Calculated properties

CuFeSe2 in P-42m, no. 111
functional: r²SCAN
mean on site force constant (Cu): 68 N/m
mean on site force constant (Fe): 144 N/m
mean on site force constant (Se): 125 N/m

CsKSiSeS2 in C2/m, no. 12
functional: r2SCAN+rVV10
mean on site force constant (Cs): 32 N/m
mean on site force constant (K): 26 N/m
mean on site force constant (Si): 286 N/m
mean on site force constant (Se): 111 N/m
mean on site force constant (S): 134 N/m

alpha-BeI2 in Ibam
functional: r2SCAN+rVV10
mean on site force constant (Be): 92 N/m
mean on site force constant (I): 74 N/m

BaMn2As2 in I4/mmm, no. 139
functional: r²SCAN
mean on site force constant (Ba): 44 N/m
mean on site force constant (Mn): 107 N/m
mean on site force constant (As): 113 N/m